Calculations on TiF4 adsorbed on Al-terminated Al3Ti(110) with detailed balance with unit sticking on rev-vdW-DF2 (remark: this method missed its lab check on binding energies) yield a log10 of the rate constant for desorption in s⁻¹ at 200 °C of -6.6, a log10 of the rate constant for desorption in s⁻¹ at 300 °C of -2.4 and a log10 of the rate constant for desorption in s⁻¹ at 400 °C of 0.5.